Crystal & Symmetry & Functional & Result \\
\hline
TlBi2 & P6/mmm & r2SCAN+rVV10 & distance between nearest bismuth atoms 3.27 angstrom; distance between nearest thallium atoms 3.37 angstrom \\
La$_2$PRh$_6$ & Fm$\bar{3}$m & r²SCAN & nearest-neighbour bond length d(Rh–P) 2.27 angstrom; nearest-neighbour bond length d(La–Rh) 3.02 angstrom \\
AuCs$_3$Te$_2$ & R$\bar{3}$c & r2SCAN+rVV10 & nearest-neighbour bond length d(Au–Te) 2.60 angstrom; nearest-neighbour bond length d(Cs–Te) 3.78 angstrom \\
C14H14CdN4S2 & P21/c & r2SCAN+rVV10 & nearest-neighbour bond length d(C–H) 1.08 angstrom; nearest-neighbour bond length d(C–N) 1.17 angstrom; distance between nearest carbon atoms 1.38 angstrom; nearest-neighbour bond length d(C–S) 1.63 angstrom; nearest-neighbour bond length d(Cd–N) 2.30 angstrom \\
Au$_2$In$_2$Rb & C2/m & r²SCAN & nearest-neighbour bond length d(Au–In) 2.80 angstrom; nearest-neighbour bond length d(Rb–Au) 3.35 angstrom \\
LaCu3Ni4O12 & Im-3 & r2SCAN+U & nearest-neighbour bond length d(Cu–O) 1.85 angstrom; nearest-neighbour bond length d(Ni–O) 1.95 angstrom; nearest-neighbour bond length d(La–O) 2.60 angstrom \\
GaSnV$_4$ & P4/mmm & r²SCAN & distance between nearest vanadium atoms 2.62 angstrom; nearest-neighbour bond length d(V–Ga) 2.69 angstrom; nearest-neighbour bond length d(V–Sn) 2.82 angstrom \\
F$_9$NiPb$_2$Rb$_3$ & P$\bar{3}$m1 & r2SCAN+U & nearest-neighbour bond length d(Ni–F) 2.01 angstrom; nearest-neighbour bond length d(Pb–F) 2.37 angstrom; nearest-neighbour bond length d(Rb–F) 3.19 angstrom \\
Ga$_2$Ir$_2$La$_3$ & Pbcm & r²SCAN & nearest-neighbour bond length d(Ir–Ga) 2.61 angstrom; nearest-neighbour bond length d(La–Ir) 2.91 angstrom; nearest-neighbour bond length d(La–Ga) 3.11 angstrom \\
B$_2$CaFe$_2$O$_7$ & R32 & r2SCAN+U & nearest-neighbour bond length d(B–O) 1.37 angstrom; nearest-neighbour bond length d(Fe–O) 1.78 angstrom; nearest-neighbour bond length d(Ca–O) 2.38 angstrom \\
Cu$_6$La$_2$Y & P6/mmm & r²SCAN & distance between nearest copper atoms 2.44 angstrom; nearest-neighbour bond length d(Y–Cu) 3.08 angstrom; nearest-neighbour bond length d(La–Cu) 3.11 angstrom \\
Fe2NiIr5 & I4/mmm & r²SCAN & nearest-neighbour bond length d(Fe–Ir) 2.65 angstrom; distance between nearest iridium atoms 2.65 angstrom; nearest-neighbour bond length d(Ni–Ir) 2.65 angstrom \\